Computed values

r²SCAN+rVV10 gives the reaction Ru(tmm)(CO)3 → C7H5O3Ru* + H* (by C-H scission; Ru(tmm)(CO)3 = tricarbonyl(trimethylenemethane)ruthenium) at a full inhibitor layer of (dimethylamino)trimethylsilane (bound by SiMe3(NMe2) → SiC5H14N* + ½ H2; 2.0 per nm²) on bare (0001) face of cobalt (1.47 nm² supercell) (remark: the inhibitors move aside, over an unknown barrier) a net Bader charge of the reacting Co atom at the TS of 0.07 e, a net Bader charge of the reacting C atom at the TS of -0.45 e and a net Bader charge of the reacting H atom at the TS of -0.12 e.
HSE06-D3(BJ)//r²SCAN+rVV10 with a ωB97M-V cluster correction predicts that the etch step I(g) → I (on the site's own Ge), with the surface's Ge-I parted (the first reaction of I• near the Ge-Si back bond of (*Si)GeI3) on Si(111) covered by 1 ML H (one per top Si atom) (1.15 nm² surface cell) (remark: r2SCAN+rVV10 missed its lab check on barriers; a barrierless path may exist; another bond may react more easily; its electronic state is in doubt; semilocal DFT tends to lower or remove radicals' barriers; without the halogen atom's spin-orbit coupling) has a ΔETS (relative to the separated reactants) of 1.01 eV.
PBEsol ΔSCF on r²SCAN+rVV10 geometries gives an I atom (bonded to 2 Ru and Al of the surface) of reacted SiH2I2 (split into SiH (on Ru), H (on Ru), I (on Ru) and I (on Al and Ru)) on bare RuAl(110) (coverage 1.00 per nm²) (remark: its lab check passed, but had no case like this; other products may be lower) an I 3d5/2 binding energy (referenced to the Fermi level, calibrated to one measured line) of 619.62 eV.
scalar-relativistic r²SCAN gives an isolated pair of neutral Mo and Os atoms (lowest electronic state found, classical scattering by the repulsive part of the potential, by centre-of-mass energy) (remark: not checked against measurements) a σMT(E = 100 eV) of 4.73 Å², a σMT(E = 300 eV) of 3.25 Å², a σMT(E = 1000 eV) of 1.95 Å² and a σMT(E = 3000 eV) of 1.09 Å².
r²SCAN+rVV10//rev-vdW-DF2 gives *MoO(NH3)Cl3 → *MoOCl3 + *NH3 on β-Mo2N(001) (Mo/N-terminated) (remark: this method puts whole depositions too far uphill; the program warned about an electronic state) an energy of reaction with all species adsorbed separately of -0.06 eV.
r²SCAN on r²SCAN+rVV10 geometries gives a C atom (bonded to 3 H and N; one of 8 alike) of intact adsorbed Zr(NMe2)4 on non-crystalline HfO2 carrying 6.7 OH per nm² of surface (adsorbed at an areal density of 0.84/nm²) (remark: one small patch, and a learned potential made the glass; at best metastable, as a reacted form is lower; a bond of the surface opens) a net Bader charge of the carbon atom in the ground state of 0.42 e, a Bader charge of C with the core hole (hole charge included) of -0.73 e, a gain in QTAIM electron population of the adsorbate due to the core hole (exaggerates the charge transfer) of 0.12 and a max–min spread in initial-state C 1s chemical shifts among like atoms of 0.49 eV.
binary-encounter-Bethe (BEB) theory on Hartree-Fock orbitals with an ωB97M-V threshold predicts that gaseous Mn(CO)5 (name: pentacarbonylmanganese) (remark: not checked against measurements; its ionization threshold is unsure; Hartree-Fock's electronic state may differ from DFT's) has a Maxwell-averaged electron ionisation rate coefficient ⟨σv⟩ at Te = 2 eV of 3.4e-16 m³/s, a Maxwell-averaged electron ionisation rate coefficient ⟨σv⟩ at Te = 3 eV of 2.1e-15 m³/s, a Maxwell-averaged electron ionisation rate coefficient ⟨σv⟩ at Te = 5 eV of 1.3e-14 m³/s and a Maxwell-averaged electron ionisation rate coefficient ⟨σv⟩ at Te = 10 eV of 7.5e-14 m³/s.
r²SCAN-D4/SMD//B3LYP-D4 with 12 explicit outer waters gives [Sr(H2O)9]²⁺(aq) + Cl⁻(aq) ⇌ [SrCl(H2O)7]⁺(aq) + 2 H2O (remark: the same calculation in ωB97M-V/SMD missed its lab check; the method's mean absolute error on like measurements is 1.9 log units) a common logarithm of the equilibrium binding constant at 25 °C of -1.2.
hybrid DFT (HSE06) gives one added water molecule (whole or as two hydroxyls) in amorphous In-Ga-Zn oxide (In:Ga:Zn = 4:1:1) (at a site beside a void where it rests at charge 0 as two hydroxyls, with O bonded to Ga at 2.04 Å, In at 2.34 Å, In at 2.38 Å, and O bonded to In at 2.21 Å, In at 2.24 Å, In at 2.28 Å, Fermi level at the conduction band minimum, against water vapour) (remark: a learned potential made the glass; not checked against measurements, and a related check on crystals missed; without dispersion; one site in one model) a ΔEf (charge 0) of -0.99 eV.
DFT (PBEsol) gives Yb-doped layered hexagonal GaN (25% of cation sites, layers held flat) (relaxed lattice parameters and positions (zero stress), one Ga36Yb12N48 SQS, no configurational averaging) (remark: not checked against measurements) a lattice constant a of 3.469 Å and a c-axis lattice constant of 4.692 Å.
r²SCAN+rVV10 predicts that polar o-Hf0.5Zr0.5O2 with 3.12% of the cations replaced by Ba and 1.56% of the O sites left vacant as compensation ((111) thin film under 0% epitaxial strain, equal biaxial, one Zr16Hf15BaO63 SQS supercell, single-domain, Cartesian 1 along the longest lattice vector of the polar cell, 3 along +P with fluorite as the zero of polarization) has a clamped-ion e33 of 0.60 C/m2, an ionic contribution to the piezoelectric coefficient e33 of -2.14 C/m2 and an elastic stiffness coefficient C33, clamped-ion contribution of 423 GPa.
HSE06 on r²SCAN geometries predicts that a Zn atom (bonded to 5 O at 1.99 to 2.22 Å) in amorphous indium gallium zinc oxide with an atomic ratio of In:Ga:Zn = 2:3:1 (sample 2, generated by quenching, no defect introduced) (remark: such values missed their lab check; a learned potential made the glass) has a ⁶⁷Zn NQCC (C_Q) of 27.4 MHz.
transition-state theory on HSE06-D3(BJ)//r²SCAN+rVV10 gives the reaction PH3 → PH2* + H* (with the H going to the surface's O, opening one of the surface's Si-O bonds) on dried amorphous SiO2, with strained, exposed Si and 1.4 free OH per nm² (1.45 nm² cell, gas at 10 Pa) (remark: r2SCAN+rVV10 missed its lab check on sticking probabilities; one patch of a glass that a learned potential made; the slab has a lower form) an Arrhenius activation energy of the reaction from the adsorbed state at 250 °C of 0.96 eV, a decadic logarithm of the rate coefficient in s⁻¹ for reaction out of the adsorbed state at 250 °C of 3.1, a common logarithm of the rate coefficient for the reverse process (per second) at 250 °C of -2.4 and a log10(forward TOF / s⁻¹) at 250 °C, without the back reaction of -2.3.
ωB97M-V/SMD//B3LYP-D4 gives TS3 for H3PO4-assisted Si–N hydrolysis of SiF3-NH2 (Si3N4 cluster model) in water (3 further explicit waters, etchant at 1 mol/L, associative path; at this point: Si-N breaks) a Si–N(leaving group) Wiberg bond index of 0.10, an IAO-derived charge of the silicon center of 2.10 e and a q_IAO(leaving N) of -0.85 e.
PBE0-D3(BJ) predicts that the gas-phase reaction As(nPr)3 → As(nPr)2 + nPr has a bond strength as the dissociation enthalpy at T = 298 K of 255.6 kJ/mol and a reaction entropy at 298 K and 1 bar of 205 J/(mol K).
a mean-field microkinetic model on rev-vdW-DF2 (worse than guessing on published processes) predicts that thermal ALD of RuSi on Ru/Si-terminated CsCl-type RuSi(110) from RuH2(PF3)4, then SiH3CH3 (doses: 10 Pa for 2 s then 100 Pa for 10 s, with 5 s purges) (remark: this model missed its lab check; growth from the precursor alone may be false; saturation is unsure, as dense layers rebuild the surface; no growth of RuSi, with solid C favoured; that may be false, as this functional puts deposition too far uphill) has a net GPC (Ru, 200 °C) of 0.00 atoms/nm² and a net GPC (Si, 200 °C) of 0.00 atoms/nm².
a mean-field microkinetic model on optB88-vdW//rev-vdW-DF2 (worse than guessing on published processes) gives the Sc(acac)3/purge/Al(CH3)3/purge sequence for thermal Al3Sc ALD on the Al/Sc-terminated Al3Sc(111) substrate (doses: 10 Pa for 2 s then 100 Pa for 10 s, with 5 s purges, acac: acetylacetonate) (remark: this model missed its lab check; the model has no sink for the precursor's carbon, so any that stays limits growth; no growth of Al3Sc, with solid Sc2O3 favoured; that may be false, as this functional puts deposition too far uphill; not yet steady) a net GPC (Al, 100 °C) of 0.00 atoms/nm² and a net GPC (Sc, 100 °C) of 0.00 atoms/nm².
scalar-relativistic r²SCAN gives an isolated system of one neutral yttrium atom and one neutral silver atom (lowest electronic state found, unrestricted calculation) a ⟨S²⟩ value at R = 2.2 Å of 0.76 and a ⟨S²⟩ value at R = 2.4 Å of 0.75.
RPBE on rescaled r²SCAN geometries gives a freestanding 1.9 nm (10-10) film of Os (P63/mmc) (conduction along [1-210] at 300 K, 16 layers of atoms, each face ending in Os and cut 0.79 Å above the layer beneath) (remark: not checked against measurements; functionals differ widely on its moments) a G_ball/W of 27.9 G₀/nm, an area-specific ballistic conductance G_bal/A of 1.13 ×10¹⁵ S/m², a ballistic conductance per unit area relative to bulk of 0.966, a CRTA conductivity divided by the bulk value at identical τ of 0.780 and a G↑/(G↑ + G↓) in the ballistic limit (↑ = majority spin) of 51 %.
r²SCAN+rVV10 gives a wurtzite-phase GaN(0001) layer between two gold (111) contacts held at the same potential (8 cation planes thick, fcc Au strained to fit the film, abrupt single-domain model, at the interface that the polarization points toward) (remark: not checked against measurements) an areal density of Ga(film)–Au(electrode) contacts of 19.6 per nm², a smallest interatomic separation between film-side Ga and electrode-side Au of 2.54 Å and an average Ga(film)–Au(electrode) contact distance of 2.70 Å.
LAK ΔSCF on r²SCAN geometries gives a Ga atom (with a share of the trapped electrons; neighbours O at 1.87, 1.89 and 1.90 Å; nearest metal In at 2.57 Å; 3.64 Å from the defect) at interstitial H (charge -1; as a hydroxyl; nearest metals Ga at 2.3 Å, In at 2.7 Å, Ga at 2.9 Å, In at 2.9 Å and Ga at 2.9 Å) in amorphous indium gallium zinc oxide with an atomic ratio of In:Ga:Zn = 2:2:1 (remark: not checked against measurements; a learned potential made the glass; metals trap two of the electrons, and in HSE06 such forms are almost never as stable as charge +1; without the cell's charged background, about 0.2 eV higher per unit of positive charge) a Ga 2p core-level binding energy shift relative to the Ga average in the defect-free film of -0.71 eV.
binary-encounter-Bethe (BEB) theory on Hartree-Fock orbitals with an ωB97M-V threshold predicts that gaseous PbBr3 (name: lead tribromide) (remark: not checked against measurements; too low, as an outer core shell is left out) has a Maxwell-averaged electron ionisation rate coefficient ⟨σv⟩ at Te = 2 eV of 4.5e-16 m³/s, a Maxwell-averaged electron ionisation rate coefficient ⟨σv⟩ at Te = 3 eV of 3.9e-15 m³/s, a Maxwell-averaged electron ionisation rate coefficient ⟨σv⟩ at Te = 5 eV of 2.6e-14 m³/s and a Maxwell-averaged electron ionisation rate coefficient ⟨σv⟩ at Te = 10 eV of 1.2e-13 m³/s.
r²SCAN with a full core hole predicts that the mean spectrum of 8 random O atoms in low-density a-InGaZnO4 (ρ = 5.53 g/cm³) (melt-quench model no. 2, without defects, 1 eV smearing, energy calibration from the experimental ZnO peak position) (remark: not checked against measurements; a learned potential made the glass) has a X-ray absorption cross-section σ at O K-edge peak 1 of 2 of 0.93 Mb and an absolute height of the 2nd of 2 peaks in the oxygen K-edge absorption spectrum of 0.40 Mb.
r²SCAN on r²SCAN+rVV10 geometries gives the reaction Si-O + HBr → Si-Br + H-O of one molecule with one Si-O bond in porous organosilicate glass (SiCOH) with a CH3:Si ratio of 2:3 (Si27C18O45H54 model) (scission of a representative 1.61 Å bond, with 4 O around the attacked silicon and 2 Si subtending 143° at the leaving oxygen) (remark: not checked against measurements; the glass is a bond-switching model) a ΔE(free molecule + empty glass → pre-reaction complex) of -0.18 eV.
PBEsol on r²SCAN geometries gives an O vacancy (2.1 Å into the amorphous HfO2 from the electrode's outer plane; nearest its centre are O at 0.8 Å, Hf at 2.1 Å and Ti at 2.3 Å) in a stack of amorphous HfO2 capacitor with TiN(001) electrodes and 5.2 excess O atoms per nm² (remark: atoms' shifts narrowly missed their lab check; one small model of the interface; the stack has a lower, rebuilt form; includes a wider rearrangement of the stack; atoms move off their sites) an initial-state O 1s BE with the defect minus that without it, for one atom 0.8 Å from the defect center of -0.56 eV, an initial-state Hf 4f BE with the defect minus that without it, for one atom 2.1 Å from the defect center of -0.23 eV, an initial-state Ti 2p BE with the defect minus that without it, for one atom 2.3 Å from the defect center of -0.35 eV, an initial-state Hf 4f BE with the defect minus that without it, for one atom 2.5 Å from the defect center of -0.16 eV, an initial-state O 1s BE with the defect minus that without it, for one atom 2.7 Å from the defect center of -0.01 eV and an initial-state N 1s BE with the defect minus that without it, for one atom 2.8 Å from the defect center of 0.22 eV.
transition-state theory on RPBE//r²SCAN+rVV10 predicts that the reaction AsH3(g) → AsH2* + H* (dissociative adsorption; AsH2 goes to the Si atom and H to the Ge atom) at the two atoms of one dimer (bare Si and bare Ge) on Si(001)-(2×1):H surface, apart from the reacting sites (2.36 nm² surface cell) (remark: r2SCAN+rVV10 missed its lab check on barriers) has a log10[k(800 °C)/s⁻¹], starting from the adsorbed state of 10.1.
transition-state theory with Eckart tunneling on PBE0-D3(BJ)//ωB97X-D3(BJ) predicts that the gas-phase oxidative addition WCp2 + CH3OH → WH(CH3O)Cp2 (remark: the same calculation in ωB97M-V missed its lab check on rates; needs a change of spin, so may be far slower; may be far slower at low pressure; strong spin-orbit coupling is left out) has a log10 k_HPL (singlet pathway, T = 100 °C, k in cm³/molecule/s) of -18.2, a log10 k_HPL (singlet pathway, T = 200 °C, k in cm³/molecule/s) of -17.6, a log10 k_HPL (singlet pathway, T = 300 °C, k in cm³/molecule/s) of -17.2 and a log10 k_HPL (singlet pathway, T = 400 °C, k in cm³/molecule/s) of -16.8.
PBE0-D3(BJ)//ωB97X-D3(BJ) gives gaseous Rh(CO)3(NO) (name: tricarbonyl(nitrosyl)rhodium) (remark: not checked against measurements) an IP_ad of 7.69 eV, an E(neutral) − E(anion) with both at the neutral equilibrium geometry of 0.63 eV and a vertical photodetachment energy of the anion of 2.38 eV.
r²SCAN-D4//ωB97X-D3(BJ) predicts that the gas-phase reaction Hf(CH3)2Cp2 + Si(OH)(CH3)(OSiH3)2 → Hf(OSi(CH3)(OSiH3)2)(CH3)Cp2 + CH4 (second reactant: a molecular model of a silanol beside a methyl; surface modeled: a low-k organosilicate) (remark: not checked against measurements) has an enthalpy of reaction at 298 K of -207.2 kJ/mol.
rev-vdW-DF2 predicts that Mo substituting for one Si atom at a depth of 2.5 Å in Si-terminated tetragonal WSi2(112) has a height h of Mo above the top atoms of the bare surface of -2.41 Å, a shift of Mo from its lattice site of 0.44 Å, a Mo–Si nearest-neighbour distance of 2.53 Å, a Mo–W nearest-neighbour distance of 2.53 Å, a Bader charge of the molybdenum atom of 0.30 e and a greatest distance moved by a host atom of 0.53 Å.
r²SCAN+rVV10 on rescaled rev-vdW-DF2 geometries predicts that Ti in place of one Si atom in the top plane of the Si-terminated hexagonal MoSi2(10-11) surface (remark: the same calculation in rev-vdW-DF2 missed its lab check on pure metals) has an energy to replace one silicon atom with titanium using the elemental solids as reservoirs of -0.12 eV and a segregation energy relative to the equivalent site 4.5 Å below the surface (negative if this site is favored) of -0.63 eV.
hybrid DFT (HSE06) gives the F dopant at the O site of amorphous In-Ga-O with cation ratio In:Ga = 3:1 (average over 3 sites with 1 In and 1 Ga in the defect anion's first shell, εF at the CBM, chemical potentials ½E(F2) and ½E(O2)) (remark: a learned potential made the glass; not checked against measurements; some sites trap no further electrons; some of its traps are shallow in r2SCAN, and may ionise in a larger cell) a ΔEf (charge -1) of 1.62 eV.